Calculated properties

Task: estimate the DD-PBE0 on HSE06 geometries result for Al on Ga's site next to a vacancy of Ga in β-Ga2O3 (C2/m) (charge -1, spin 1, on the Ga site with 4 O at a mean 1.84 Å and the Ga site with 4 O at a mean 1.84 Å, about C2h symmetry, nucleus: Ga with 6 O at 1.92 to 2.09 Å, 1.97 Å from the atom with the most spin, mean of 4 alike).
Answer: C_Q(⁶⁹Ga) 12.0 MHz and spin density integrated over the atom's Voronoi cell -0.006 electrons

Q: What does PBEsol on HSE06 geometries give for Ti(i) in gallium nitride (GaN) (charge +1, spin 3/2, about C3v symmetry, nucleus: Ga with 4 N at 1.95 to 1.96 Å, 3.8 Å from the atom with the most spin, mean of 3 alike) (remark: the ground state is unsure)?
A: The C_Q(⁶⁹Ga) is -2.98 MHz and the spin density integrated over the atom's Voronoi cell is 0.013 electrons.